First-principles data

We ran r2SCAN+rVV10 on (Zn, Ge) co-doped layered hexagonal AlN with 25% Zn and 25% Ge on the cation sites, layers held flat (zero stress, one Al24Zn12Ge12N48 special quasirandom structure (SQS)) and found that its effective number of nearest neighbors of N is 4.0 and its mean bond distance of N to its bonded neighbours is 1.940 Å.